First-principles data

| crystal | space group | case | measured | functional | remark | result |
|---|---|---|---|---|---|---|
| PdPt2SeS5 | - | sheet | - | DFT-PBE | - | calculated band gap 1.42 eV |
| Al2Ga2As3Sb | C2 | P substitutional on As (P_As) (site 1 of 2), 1-in-12 replacement | - | PBE+D3(BJ) | - | calculated widest gap near the Fermi level 0.878 eV; calculated gap between filled and empty levels 0.878 eV |
| cubic BAs | - | - | a = 4.777 Å (cubic, 298 K), density = 5.22 g/cm³ | DFT-r2SCAN | - | lattice constant a 4.784 Å; density 5.201 g/cm³; mean distance to the nearest neighbour 2.071 Å; shortest distance between two atoms 2.071 Å |
| Al4InP3As2 | Imm2 | (100) facet, t_film = 8.0 Å | - | DFT (LDA) | - | ionization energy 5.49 eV |
| β-tin Si | I41/amd | Ga substituting for Si, 1 in 32 | - | SCC-DFTB (tight binding) | - | density of states within about 0.4 eV of the Fermi level 0.399 states/eV per atom |
| NiFe2O3 | - | (001) thin film, ≈13 Å thick, Fe → Co substitution at the outermost Fe sites | - | DFT-PBE | doubtful | work function 3.69 eV |
| BiAlO3 | R-3 | (11-20) facet, t_film = 5.0 Å | - | DFT-r2SCAN | - | ionization energy 6.07 eV |
| CoAl | R-3m | - | - | EAM (force field) | - | volume 10.9 Å³/atom |